Computed values

ordered Hg0.5Zn0.5S0.5Te0.5 (P2) was studied in r²SCAN+D3(BJ), where its E_f equals -0.35 eV per atom.

Ta4IrRuAl6 (P-3m1) was studied in BEEF-vdW (remark: doubtful: it includes the strain energy of another functional's geometry), where its E_f equals -0.51 eV per atom.

Within MACE-MPA-0 (machine-learned potential), ordered Cd0.2Mg0.4Zn0.4O (C2) is found to have an E_f of -1.95 eV per atom.

Within TM, ZrCoNiSn (F-43m) (remark: doubtful: it includes the strain energy of another functional's geometry) is found to have an E_f of -0.49 eV per atom.

Within DFT (r2SCAN), Tl2ZnSiTe4 (I-42m) is found to have an E_f of -0.36 eV per atom.

Within DFT (PBEsol), Ta3Nb4N7 (I4/mmm) is found to have an E_f of -1.15 eV per atom.

Within DFT (r2SCAN), ε-Au3In is found to have an E_f of -0.14 eV per atom.

Sr4BiTe2Br (I4/mmm) was studied in DFT (PBEsol), where its E_f equals -1.60 eV per atom.

A sheet of In7GaSe8 (R3m) (1 layer) was studied in PET-MAD-S 1.6+D3(BJ) (machine-learned potential), where its E_f equals -0.60 eV per atom.

HfZr2Se3TeS2 (Cm) was studied in r²SCAN-L (remark: doubtful: it includes the strain energy of another functional's geometry), where its E_f equals -1.49 eV per atom.

AgCu9 (Cmmm) was studied in SevenNet-0 (machine-learned potential), where its E_f equals 0.04 eV per atom.

Within DFT (r2SCAN), NbNi8 (I4/mmm) (remark: doubtful) is found to have an E_f of -0.10 eV per atom.

K4InCl5 (I4/m) was studied in hybrid DFT (HSE06), where its E_f equals -1.81 eV per atom.

Within DFT (r2SCAN), ordered Ge5Sn1.5Si0.5C (Cm) is found to have an E_f of 0.35 eV per atom.

Within PET-OMat-S (machine-learned potential), MnNi2Zn (I4/mmm) is found to have an E_f of -0.20 eV per atom.

Within r²SCAN+SOC, Y2Te3 (diyttrium tritelluride) (Fddd) (remark: doubtful: it includes the strain energy of another functional's geometry) is found to have an E_f of -1.70 eV per atom.

Sc3InGa4O12 (C2/m) was studied in MACE-MPA-0 (machine-learned potential), where its E_f equals -2.60 eV per atom.

Ta3FeCo7Sn (R3m) was studied in DFT (PBEsol), where its E_f equals -0.20 eV per atom.

HfWC (P31m) was studied in LAK (remark: doubtful: it includes the strain energy of another functional's geometry), where its E_f equals -0.42 eV per atom.

ordered Mg0.5Hg0.25Zn0.25Se (I-42m) was studied in PET-OMat-S (machine-learned potential), where its E_f equals -0.84 eV per atom.

Within DFT (PBEsol), Cu4Ag2PdIn3Sn2 (Pm) is found to have an E_f of 0.03 eV per atom.

Within DFT (r2SCAN), Hf6CuZn5 (Immm) is found to have an E_f of -0.20 eV per atom.

Sn2GeC (C2/m) was studied in DFT (r2SCAN), where its E_f equals 0.53 eV per atom.

PdAg4Zn5 (P4/mmm) was studied in mBEEF (remark: doubtful: it includes the strain energy of another functional's geometry), where its E_f equals -0.15 eV per atom.